Compound & Case & Theory & Remark & Principal ¹¹⁵In hyperfine value (smallest in size) [MHz] & Principal ¹¹⁵In hyperfine value (middle in size) [MHz] & Principal ¹¹⁵In hyperfine value (largest in size) [MHz] \\
\hline
bixbyite In2O3 & substitutional Na impurity at the In site (Na_In), charge -1, spin 1/2, on the In site with 6 O at a mean 2.18 Å, about C1 symmetry, nucleus: In with 6 O at 2.12 to 2.22 Å, 2.16 Å from the atom with the most spin & HSE06 & this charge is never the stable one; the isotropic part lacks core polarization & -103 & -108 & -113 \\